First-principles data

We ran r2SCAN on S at the Σ11 (113)[1-10] symmetric tilt grain boundary in fcc Cu (most stable site, one solute atom per 0.85 nm²) and found that its minimum S-Cu distance from the solute is 2.38 angstrom, its net Bader charge of the S solute is -0.76 e and its V_Voronoi of the S solute is 12.1 Å³.